crystal	space group	system	theory	result
corundum (Al₂O₃)	-	Ca_{Al}–Y_{Al}	DFT-r2SCAN	ΔE relative to the closest pair (lowest found, q = -1, d = 3.85 Å) 0.22 eV
baddeleyite-type HfO₂	-	In_{Hf}–La_{Hf}	DFT-r2SCAN	ΔE relative to the closest pair (lowest found, q = -2, d = 4.54 Å) 0.01 eV
2H-AlN	-	Y_{Al}–Y_{Al}	DFT-r2SCAN	ΔE relative to the closest pair (lowest found, q = 0, d = 4.37 Å) -0.18 eV
monoclinic ZrO2	P21/c	Ta on Zr's site next to a vacancy of O	DFT-r2SCAN	ΔE relative to the closest pair (lowest found, q = +3, d = 4.91 Å) -0.09 eV; ΔE relative to the closest pair (lowest found, q = +3, d = 5.02 Å) -0.07 eV
wurtzite GaN	No. 186	P_{N}–Sc_{Ga}	DFT-r2SCAN	ΔE relative to the closest pair (lowest found, q = 0, d = 3.23 Å) -0.65 eV; ΔE relative to the closest pair (lowest found, q = 0, d = 3.73 Å) -0.38 eV; ΔE relative to the closest pair (lowest found, q = 0, d = 3.74 Å) -0.33 eV; ΔE relative to the closest pair (lowest found, q = 0, d = 4.54 Å) -0.23 eV
diamond cubic Si	No. 227	Ga_{Si}–S_{Si}	DFT-r2SCAN	ΔE relative to the closest pair (lowest found, q = +1, d = 3.85 Å) 0.81 eV; ΔE relative to the closest pair (lowest found, q = +1, d = 4.52 Å) 0.94 eV; ΔE relative to the closest pair (lowest found, q = +1, d = 5.45 Å) 1.00 eV
B4 ZnO	-	In_{Zn}–Mg_{Zn}	DFT-r2SCAN	ΔE relative to the closest pair (lowest found, q = +1, d = 4.56 Å) -0.02 eV